DFT results

We ran DFT-r2SCAN on Sc3Zr13 (Amm2) and found that its D(E_F) is 1.50 per eV per atom.
When BaAu2Zn4 (Pnma) is calculated with DFT-r2SCAN, the D(E_F) is 0.37 per eV per atom.
We ran DFT-r2SCAN on Sc3TlC (Pm-3m) and found that its D(E_F) is 0.058 per eV per atom.
We ran r²SCAN+rVV10 on Ta3Pd3Te14 (P2_1/m) and found that its D(E_F) is 0.34 per eV per atom.
We ran DFT-r2SCAN on BaAg2In2 (Pnma) and found that its D(E_F) is 0.62 per eV per atom.
We ran DFT-r2SCAN on Y4Au3Ge (Pmm2) and found that its D(E_F) is 0.55 per eV per atom.
When YMnGa6 (P4/mmm) is calculated with DFT-r2SCAN, the D(E_F) is 0.21 per eV per atom.
When Ti8FeSi2 (Immm) is calculated with DFT-r2SCAN, the D(E_F) is 0.80 per eV per atom.